Calculated properties

Al(CH3)2Cl adsorbed on Al/Sc-terminated Al3Sc(111) precovered with 8.6 Cl per nm², 1.16 nm² cell by r2SCAN+rVV10//rev-vdW-DF2 (remark: the same calculation in rev-vdW-DF2 missed its lab check on clean surfaces; an adsorbed state may be short-lived) -> adsorption energy (negative if bound) -0.40 eV
N₂O on the (110) surface of molybdenum precovered with 1.8 CH₂CHCHCH₂ species per nm², 1.12 nm² cell by rev-vdW-DF2 (remark: this method missed its lab check on clean surfaces; the layer rearranges into a higher form than its reference, and a lower one may exist; an adsorbed state may be short-lived; it may split as it lands; the layer has a lower arrangement that the search missed) -> adsorption energy (negative if bound) -2.87 eV